compound & symmetry & functional & result & observed \\
\hline
CuAu-ordered Ga₂AsP & P4̄m2 & Boltzmann equation in the hybrid HSE06 & κC/(κP + κC) at 300 K (phonon BTE, HSE06) 0.00 %; max/min LTC anisotropy at 300 K (DFT-HSE06 + BTE) 1.18; LTC in the most thermally resistive direction at 300 K from the phonon Boltzmann equation at the HSE06 level 41.25 W/(m K); mean frequency-normalised phonon linewidth at 300 K from HSE06 Boltzmann transport 0.50 %; Tr(κph)/3 at 300 K at the HSE06 level 46.1 W/(m K) & GaP0.5As0.5 (alloy, F-43m): thermal conductivity = 0.14 W/(cm K), or 14 W/(m K) (polycrystal, 273 K, Te-, Se- or Si-doped, n = 2-4e18 cm-3) \\
rhombohedral SrAlGeO₃(BO₃) & R3̄ & Boltzmann equation in the hybrid HSE06 & κC/(κP + κC) at 300 K (phonon BTE, HSE06) 5.01 %; maximum-to-minimum directional phonon thermal conductivity ratio at 300 K from HSE06 3.6; HSE06 lattice thermal conductivity along the least conductive direction at 300 K 2.78 W/(m K); mean phonon Γ/ω (HSE06, 300 K) 1.4 %; average κL at 300 K (HSE06, BTE) 7.66 W/(m K) & - \\